- ZnMn2GaO6 (P1): r²SCAN+U shear modulus μ 82.7 GPa, Young's modulus (Y) 218 GPa, lateral contraction ratio ν 0.32, mass density 5.75 g/cm^3, bulk modulus B 196 GPa, A^U 0.46